Calculated properties

HMo (P4₂/mmc) by DFT-PBE -> density of states within about 0.2 eV of the Fermi level 0.559 states/eV per atom, mean Fermi velocity 4.891 10⁵ m/s
PdPtSi₂ (Pmn2₁) by DFT-PBEsol -> density of states within about 0.2 eV of the Fermi level 0.226 states/eV per atom
ZrAlCSi (R3m) by MS2 -> density of states within about 0.2 eV of the Fermi level 0.396 states/eV per atom, mean Fermi velocity 4.809 10⁵ m/s
NbReS₂Se₂ (P3m1) by DFT (LDA) -> density of states within about 0.2 eV of the Fermi level 0.772 states/eV per atom
S₂Se₂VW (P3m1) by r2SCAN+rVV10 -> density of states within about 0.2 eV of the Fermi level 0.115 states/eV per atom, spin polarisation near the Fermi level -54.59 %, largest spin moment on one atom 1.004 μB
CuRu (P6̄m2) by DFT (LDA) -> density of states within about 0.2 eV of the Fermi level 1.232 states/eV per atom, mean Fermi velocity 3.678 10⁵ m/s
In2BiF (P4/nmm), -2.4% biaxial strain in the (001) plane, other dimensions held by PBE+D3(BJ) -> density of states within about 0.2 eV of the Fermi level 0.263 states/eV per atom, energy relative to the unstrained cell 7.745 meV/atom, mean in-plane stress, positive in tension -1.822 GPa
HfN₄Nb₂V (P2/m), (100) plane strained biaxially by -0.8% by DFT (LDA) -> density of states within about 0.2 eV of the Fermi level 0.535 states/eV per atom, energy relative to the unstrained cell 1.962 meV/atom, mean in-plane stress, positive in tension -3.666 GPa
Sn2SiC (R3m) by DFT-r2SCAN -> density of states within about 0.2 eV of the Fermi level 0.185 states/eV per atom, mean Fermi velocity 3.959 10⁵ m/s
CCrTaTi (P3̄m1), at a pressure of 15 GPa by LAK -> density of states within about 0.2 eV of the Fermi level 0.814 states/eV per atom
CuNi₂Sn (Fm3̄m) by SCAN -> density of states within about 0.2 eV of the Fermi level 0.544 states/eV per atom, mean Fermi velocity 6.290 10⁵ m/s
C₃GeSnV₃ (Pmm2), at a pressure of 4 GPa by DFT-PBEsol -> density of states within about 0.2 eV of the Fermi level 0.515 states/eV per atom
PtTaTe₄ (P2/m), at a pressure of 6 GPa by optB88-vdW -> density of states within about 0.2 eV of the Fermi level 0.610 states/eV per atom
Ge₂HfSi₂Ti₃ (Pm) by DFT-PBE -> density of states within about 0.2 eV of the Fermi level 0.296 states/eV per atom
AgCoGe₂ (Pmn2₁), at a pressure of 4.5 GPa by DFT (LDA) -> density of states within about 0.2 eV of the Fermi level 0.377 states/eV per atom
MoRu (P4/mmm), in the TaRu lattice by DFT-PBEsol -> density of states within about 0.2 eV of the Fermi level 1.658 states/eV per atom, mean Fermi velocity 3.851 10⁵ m/s
Au₃Co₃Sn₂ (R3m), at a pressure of 4 GPa by optB88-vdW -> density of states within about 0.2 eV of the Fermi level 0.918 states/eV per atom, spin polarisation near the Fermi level -49.61 %, largest spin moment on one atom 1.447 μB
PtSSe (P6̄m2) by WC -> density of states within about 0.2 eV of the Fermi level 0.574 states/eV per atom
AuIn₃ (Pm3̄n), in the AuTl₃ lattice by DFT-PBEsol -> density of states within about 0.2 eV of the Fermi level 0.396 states/eV per atom
N₂TiZr (R3̄m) by rSCAN -> density of states within about 0.2 eV of the Fermi level 0.393 states/eV per atom, mean Fermi velocity 6.819 10⁵ m/s
N₃VW₂ (P6̄), in the Ta₂VN₃ lattice by optB88-vdW -> density of states within about 0.2 eV of the Fermi level 0.764 states/eV per atom
TaTi (Cmmm) by PBE+SOC -> density of states within about 0.2 eV of the Fermi level 1.739 states/eV per atom, mean Fermi velocity 3.314 10⁵ m/s
GaMg₆Sb (Pmm2), in the Ag₆GaSb lattice by DFT-PBEsol -> density of states within about 0.2 eV of the Fermi level 0.368 states/eV per atom
C₃Ge₂Si₅ (Imm2), (001) plane strained biaxially by +3% by SCAN -> density of states within about 0.2 eV of the Fermi level 0.069 states/eV per atom